We ran r2SCAN+rVV10 on a ZrSeS/HfSe2 van der Waals heterostructure and found that its interlayer binding energy is 13.6 meV Å⁻², its interlayer spacing is 3.36 Å and its interlayer dipole step is 0.0242 eV. We ran r2SCAN+rVV10 on a SnSe2/WSe2 van der Waals heterostructure and found that its interlayer binding energy is 15.0 meV Å⁻², its interlayer spacing is 3.56 Å and its interlayer dipole step is 0.0468 eV. When a HfS2/PtTe2 van der Waals heterostructure is calculated with r2SCAN+rVV10 (remark: unreliable, as it has next to no gap), the interlayer binding energy is 14.8 meV Å⁻², the interlayer spacing is 3.49 Å and the interlayer dipole step is 0.265 eV. When a HfSe2/HfS2 van der Waals heterostructure is calculated with r2SCAN+rVV10, the interlayer binding energy is 13.8 meV Å⁻², the interlayer spacing is 3.37 Å and the interlayer dipole step is -0.00366 eV.